HSE06 on r2SCAN geometries run on amorphous InGaZnO4 of low density (4.75 g/cm³), O atom (bonded to 1 Ga and 2 Zn; 3.71 Å from the defect) at interstitial H (charge +1; as a hydroxyl; nearest metals Ga at 2.4 Å, Zn at 2.5 Å, Zn at 2.7 Å, Zn at 2.7 Å and Zn at 3.2 Å) (remark: such values missed their lab check; a learned potential made the glass) finished: NQCC C_Q for ¹⁷O = 5.69 MHz